Simulation summary

Compound	Space group	Case	Functional	DOS within ~0.4 eV of EF [states/eV per atom]
Pd₇B₃	No. 186	phosphorus replacing boron (PB), 1 in 12	DFT (LDA)	0.345
Au₂In₃Sn	No. 115	neutral indium-on-gold antisite defect (InAu), 24-atom cell	hybrid DFT (HSE06)	0.305
Sr3Ag2Zn2P4	P-3m1	-	optPBE-vdW	0.121
A15 Cr3Rh	Pm-3n	-	vdW-DF-cx	1.407